Calculated properties

crystal & case & method & remark & barrier height measured from the adsorbed state [eV] & transition-state energy relative to the separated reactants [eV] \\
\hline
amorphous Al2O3 with 7.2 OH per nm², carrying the product of Mo(C6H6)2 → Mo(C6H6)* + C6H6 & reaction Mo(C6H6)* + H2 → MoH(C6H6·H)*, 1.11 nm² cell & rev-vdW-DF2//r²SCAN+rVV10 & not checked against measurements; a lower path may exist; one patch of a glass that a learned potential made; the precursor's own reaction is doubtful; the slab has a lower form & 1.08 & 0.78 \\